Calculated properties

Q: What does r2SCAN give for monoclinic Mo₂Mn₄Ga₃C₃ (C2/c, #15)?
A: The E_form is -0.1 eV atom⁻¹.

Task: estimate the r2SCAN result for rhombohedral SrPd₄Zn₂Al (R3̄m, #166).
Answer: E_form -0.6 eV atom⁻¹

Q: What does r2SCAN give for cubic LiEu₂(CN₂)I₃ (Fd3̄m, #227)?
A: The E_form is -1.4 eV atom⁻¹.

Q: What does r2SCAN give for trigonal Ca₃Cu₂Zn₂Sb₄ (P3̄m1, #164)?
A: The E_form is -0.7 eV atom⁻¹.

Task: estimate the r2SCAN+rVV10 result for tetragonal Fr₄HfTe₄ (I4̄2m, #121).
Answer: E_form -1.2 eV atom⁻¹

Task: estimate the r2SCAN result for monoclinic Ta₆W₃Ru (P2₁/m, #11).
Answer: E_form -0.2 eV atom⁻¹

Q: What does r2SCAN+rVV10 give for monoclinic C₆H₆N₂O (P2₁/c, #14)?
A: The E_form is -0.2 eV atom⁻¹.

Task: estimate the r2SCAN result for orthorhombic Sr₅LaAg₆ (Immm, #71).
Answer: E_form -0.2 eV atom⁻¹

Q: What does r2SCAN give for orthorhombic Ca₃GaGe₃ (Imm2, #44)?
A: The E_form is -0.7 eV atom⁻¹.

Task: estimate the r2SCAN result for Ca2PdCuN (P4/mmm).
Answer: E_form -0.6 eV atom⁻¹

Q: What does r2SCAN give for CaLaMg4 (F-43m)?
A: The E_form is -0.1 eV atom⁻¹.

Q: What does r2SCAN+rVV10 give for monoclinic SiICl₂ (C2/m, #12)?
A: The E_form is -1.0 eV atom⁻¹.

Q: What does r2SCAN+rVV10 give for monoclinic K₂LiCu₂Cl₆ (C2/m, #12)?
A: The E_form is -1.5 eV atom⁻¹.

Q: What does r2SCAN+rVV10 give for cubic K₆BaI₈ (Fm3̄m, #225)?
A: The E_form is -1.7 eV atom⁻¹.

Q: What does r2SCAN give for Li4IrAgSn2 (P-4m2)?
A: The E_form is -0.4 eV atom⁻¹.

Q: What does r2SCAN+rVV10 give for tetragonal RbKMg₂P₂ (P4mm, #99)?
A: The E_form is -0.8 eV atom⁻¹.

Task: estimate the r2SCAN+rVV10 result for monoclinic BaPtP (P2₁/c, #14).
Answer: E_form -1.2 eV atom⁻¹

Q: What does r2SCAN+rVV10 give for orthorhombic Sr₂Ac₂S₅ (Cmce, #64)?
A: The E_form is -2.5 eV atom⁻¹.

Task: estimate the r2SCAN result for monoclinic Sr₂Ag₆ZnGa (C2/m, #12).
Answer: E_form -0.2 eV atom⁻¹

Task: estimate the r2SCAN+rVV10 result for Na2MgPuTe4 (P2/m).
Answer: E_form -1.1 eV atom⁻¹

Q: What does r2SCAN+rVV10 give for rhombohedral Na₄Bi₃InTe₈ (R3̄m, #166)?
A: The E_form is -0.7 eV atom⁻¹.

Task: estimate the r2SCAN result for orthorhombic RhPt₃Sn₂ (Pmc2₁, #26).
Answer: E_form -0.4 eV atom⁻¹

Task: estimate the r2SCAN result for cubic ZrFe₄Al (F4̄3m, #216).
Answer: E_form -0.2 eV atom⁻¹

Task: estimate the r2SCAN+rVV10 result for monoclinic C₇H₇ClN₄ (P2₁/c, #14).
Answer: E_form 0.0 eV atom⁻¹